Calculated properties

carbon dioxide (P4$_{2}$/mnm, no. 136), input structure in space group P42/mnm by DFT-LDA (remark: doubtful: it includes the strain energy of another functional's geometry) → ΔE (vs. Pa$\bar{3}$ phase) 6.39 meV atom⁻¹
fluorite-type silicon dioxide (Fm$\bar{3}$m, no. 225) by GGA-PBEsol → ΔE (vs. Pa$\bar{3}$ phase) 711.1 meV atom⁻¹